Computed values

formula & symmetry & theory & remark & density of states at the Fermi level [states/eV per atom] & mean magnitude of the group velocity on the Fermi surface [10⁵ m/s] \\
\hline
Cu1 O2 Sn1 & P4mm, tetragonal & rev-vdW-DF2 & doubtful & 0.424 & 3.379 \\